Compound & Symmetry & Case & Theory & Remark & Result \\
\hline
TaCrNi2O6 & R3 & - & OFR2 & doubtful & directionally averaged hole effective mass (harmonic mean) 4.403 m0 \\
In2ZnS2TeSe & P1 & - & PBEsol & - & directionally averaged hole effective mass (harmonic mean) 0.229 m0; median optical excitation energy 4.489 eV \\
C5H4F2OS2 & C2/c & +1.5% biaxial strain in the (100) plane, other dimensions held & rVV10 & doubtful & directionally averaged hole effective mass (harmonic mean) 3.329 m0 \\
C20H10N2 & P-1 & - & TASK & - & directionally averaged hole effective mass (harmonic mean) 3.068 m0 \\
Be2Zn3S5 & R3m & - & r2SCAN+D4 & - & directionally averaged hole effective mass (harmonic mean) 0.521 m0 \\
AgBi2S3Cl & P21/m & +2% biaxial strain in the (001) plane & rSCAN & doubtful & directionally averaged hole effective mass (harmonic mean) 0.572 m0 \\
C3H9ClSi & P21/m & at 1 gigapascals & HSE06+D3 & doubtful & directionally averaged hole effective mass (harmonic mean) 1.785 m0 \\
TiSSe & I212121 & under uniaxial strain of +2% in the [010] direction, other dimensions fixed & r²SCAN & - & directionally averaged hole effective mass (harmonic mean) 1.041 m0; ΔE vs. the undeformed cell 0.392 meV/atom; σ_uniaxial (tensile > 0) 0.361 GPa \\